According to PET-OMat-S (machine-learned potential), HgCr2S4 (space group Fd-3m, cubic) (-3% strain applied along the [110] axis) has an energy relative to the unstrained cell of 4.861 meV/atom and a uniaxial stress, positive in tension of -2.592 GPa.
According to PET-OMAD-S (machine-learned potential), GaAl2 (space group P-3m1, trigonal) (+3% strain applied along the [0001] axis) has an energy relative to the unstrained cell of 2.992 meV/atom and a uniaxial stress, positive in tension of 1.897 GPa.
At the GGA-PBEsol level, KTlCr2F6 (space group Fm-3m, cubic) (+3% biaxial (001) strain at constant perpendicular cell length) (remark: doubtful) shows an energy relative to the unstrained cell of 11.75 meV/atom.
At the LDA level, cubic GaSb (+2% strain applied along the [111] axis) shows an energy relative to the unstrained cell of 3.280 meV/atom and a uniaxial stress, positive in tension of 1.887 GPa.
At the PET-MAD-S 1.6 (machine-learned potential) level, Ti5Al2C3 (space group R-3m, rhombohedral) (-0.5% strain applied along the [0001] axis) shows an energy relative to the unstrained cell of 0.287 meV/atom and a uniaxial stress, positive in tension of -1.369 GPa.
According to PET-OMAD-S (machine-learned potential), ordered CdSe0.5Te0.5 (space group R-3m, rhombohedral) (+2.4% strain applied along the [0001] axis) has an energy relative to the unstrained cell of 2.218 meV/atom and a uniaxial stress, positive in tension of 1.113 GPa.
At the GGA-PBE level, Zr3GeO8 (space group I-42m, tetragonal) (-1% strain applied along the [110] axis) shows an energy relative to the unstrained cell of 0.983 meV/atom and a uniaxial stress, positive in tension of -2.642 GPa.
According to r²SCAN, InGa3As3Sb (space group Cm, monoclinic) (+1.5% strain applied along the [001] axis) has an energy relative to the unstrained cell of 1.634 meV/atom and a uniaxial stress, positive in tension of 1.410 GPa.
According to EAM (force field), ordered W0.25Mo0.75 (space group Pmma, orthorhombic) (+2.4% strain applied along the [001] axis) has an energy relative to the unstrained cell of 9.299 meV/atom and a uniaxial stress, positive in tension of 7.922 GPa.
According to PET-OMat-S+D3(BJ) (machine-learned potential), rhombohedral SbI3 (biaxial ε_∥ = -0.5%, (0001) plane) has an energy relative to the unstrained cell of 0.179 meV/atom and a mean in-plane stress, positive in tension of -0.154 GPa.
According to GGA-PBEsol, ordered Sn0.375Si0.125Ge0.5 (space group Cm, monoclinic) (biaxial ε_∥ = -0.5%, (001) plane) has an energy relative to the unstrained cell of 0.441 meV/atom and a mean in-plane stress, positive in tension of -0.537 GPa.
According to PET-OMat-S (machine-learned potential), 4H-SiC (space group P63mc) (+0.75% biaxial strain in the (0001) plane) has an energy relative to the unstrained cell of 2.099 meV/atom and a mean in-plane stress, positive in tension of 4.203 GPa.
According to r²SCAN+D3(BJ), anti-CdCl2-type Cs2O (+2.4% biaxial (0001) strain at constant perpendicular cell length) has an energy relative to the unstrained cell of 3.936 meV/atom and a mean in-plane stress, positive in tension of 0.756 GPa.
According to PET-OMat-S (machine-learned potential), PdNi6Al (space group P4/mmm, tetragonal) (+1.6% biaxial (001) strain at constant perpendicular cell length) has an energy relative to the unstrained cell of 7.181 meV/atom and a mean in-plane stress, positive in tension of 5.957 GPa.
According to EAM (force field), Fe2CoPd5 (space group P4/mmm, tetragonal) (+1.5% biaxial (100) strain at constant perpendicular cell length) has an energy relative to the unstrained cell of 8.053 meV/atom and a mean in-plane stress, positive in tension of 6.081 GPa.
At the GGA-PBE level, wurtzite CdSe (space group P63mc) (-0.8% biaxial strain in the (11-20) plane) shows an energy relative to the unstrained cell of 0.757 meV/atom and a mean in-plane stress, positive in tension of -0.507 GPa.